DFT results

crystal & space group & case & functional & remark & result \\
\hline
gaseous RhI(CO)3 & - & name: tricarbonyliodorhodium & r²SCAN-D4//ωB97X-D3(BJ) & not checked against measurements; probably a little low, as the bonds to iodine come out too short & E(neutral) − E(anion) with both at the neutral equilibrium geometry 1.40 eV; VDE of the anion 2.66 eV \\
palladium silicide & P$\bar{6}$2m, no. 189 & interstitial H diffusion & RPBE on rescaled r²SCAN geometries & not checked against measurements & activation energy for migration in the (001) plane neglecting zero-point energy 0.23 eV; migration energy E$_{m}$ within the (001) plane including r2SCAN ZPE 0.15 eV \\
first intermediate in the aqueous cleavage of the Si-O bond of Si(OH)3-OAl(OH)2(H2O) (a cluster model of a silicate of Al) by water (helped by H3PO4) & - & 3 further explicit waters, etchant at 1 mol/L, associative path; at this point: adduct & ωB97M-V/SMD//B3LYP-D4 & - & WBI(Si–O_leaving) 0.76; net atomic charge of the silicon centre from intrinsic atomic orbitals 1.89 e; q$_{IAO}$(leaving O) -1.07 e \\
Cu$_{5}$Sn$_{2}$Te$_{7}$ & C2, no. 5 & structure optimized with r2SCAN, axes chosen so that a > c > b & HSE & without dispersion, so weakly bound layers or chains may lie too far apart & ⟨v$_{F}$⟩ 5.30 ×10⁵ m/s \\
reaction Ru(Me-amd)2* → Ru(Me-amd)* + Me-amd* on Ru(10-11) & - & Me-amd: N,N'-dimethylacetamidinate & harmonic transition-state theory on r²SCAN+rVV10//rev-vdW-DF2 & the same calculation in rev-vdW-DF2 missed its lab check on barriers; a much lower path may exist; DFT didn't follow the whole path & log10 k$_{f}$(200 °C) in s⁻¹ -2.8; log10 k$_{f}$(300 °C) in s⁻¹ 0.3; log10 k$_{f}$(400 °C) in s⁻¹ 2.5; common logarithm of the rate constant of the back reaction in s⁻¹ per site, at 300 °C and unit coverages -1.3 \\
gas-phase ion-pair formation e⁻ + SiH2(PMe3) → SiH2⁻ + PMe3⁺ + e⁻ & - & - & CCSD(T)//ωB97X-D3(BJ) & not checked against measurements & thermochemical threshold at 0 K 8.39 eV \\
amorphous HfO2 with 6.7 OH per nm², carrying the product of O-H* + RuCp2 → O-Ru(C5H5)* + CpH & - & reaction Ru(C5H5)* + H2 → RuH* + CpH, 1.19 nm² surface unit cell & optB88-vdW//r²SCAN+rVV10 & not checked against measurements; a structure isn't fully relaxed; one patch of a glass that a learned potential made; the reference surface relaxed to a lower form & net reaction energy with reactants and products at infinite separation 3.42 eV \\
EI fragmentation pathway BeS + e⁻ → Be⁺ + S + 2e⁻ (gas phase) & - & - & PBE0-D3(BJ)//ωB97X-D3(BJ) & not checked against measurements & thermochemical threshold at 0 K 12.36 eV \\
amorphous InGaZnO4 of low density (4.75 g/cm³) & - & O atom (bonded to 2 In and 1 Ga at 1.84 to 2.13 Å), defect-free, quenched sample 3 & r²SCAN & such values missed their lab check; a learned potential made the glass & ¹⁷O quadrupolar coupling constant C_Q 5.12 MHz; EFG asymmetry parameter η 0.36 \\
Si3Ge (P-4m2) with In on 12.5% of the Ge sites (1.5×10²¹ cm⁻³) & - & ordered alloy, periodic array of neutral dopants, at the undoped r2SCAN lattice, no spin-orbit coupling & HSE06 on r²SCAN geometries & not checked against measurements & Fermi level position below the VBM in a rigid-band model of the undoped host with the same number of holes 0.423 eV; DOS(E$_{F}$) of the pristine host under equivalent rigid-band hole doping 5.9e+21 per eV per cm³ \\
the gas-phase dissociation TiS⁻ → Ti + S⁻ & - & - & ωB97M-V//ωB97X-D3(BJ) & not checked against measurements; spin-contaminated; a ground state's spin is unsure & dissociation energy (T = 0 K) 3.71 eV \\
H_i close to the Si(001)–Si$_{3}$N$_{4}$ boundary & - & 0.5 Å into the Si from interface 1, bonded to 1 N at charge +1, bonded to 2 Si at charge -1, Fermi level at the VBM of Si, against H2 molecules & HSE & one site in one model; the H stays a proton, with its electrons on the stack's own atoms; not checked against measurements & defect formation energy in charge state 0 1.08 eV \\